compound; system; functional; remark; average ICOHP per intact Al–Al back bond before the surface is modified, for a lifted surface Al that goes on to bind 4 added H [eV]; ICOHP averaged over the remaining back bonds to Al after the modification step, for a lifted surface Al bonded to 4 of the added H atoms [eV]
H/Al(111) with 29.0 H atoms nm⁻² adsorbed on the originally clean surface; 0.83 nm² cell; r2SCAN+rVV10; "a rebuilt layer, which a real surface needn't reach; from a provisional projection"; -2.22; -1.95